Computed values

Formula	Space group	Method	Remark	Intrinsic S at 300 K [uV/K]	Intrinsic S at 600 K [uV/K]	Intrinsic S at 900 K [uV/K]
triclinic RuMo₂Se₄	P-1	r2SCAN + SOC	The undoped crystal's own electrons and holes change the coefficient by 10 μV/K or more up to 10¹⁸ per cm³ at 600 K and up to 10¹⁹ at 900 K, and the second set's often at heavier doping and lower temperature too. Those values, of which some even have their sign reversed, hang on the gap, and on giving electrons and holes the same relaxation time. r2SCAN usually makes a gap too narrow. HSE06 gives these bands a gap of 0.85 eV	-79	-40	-30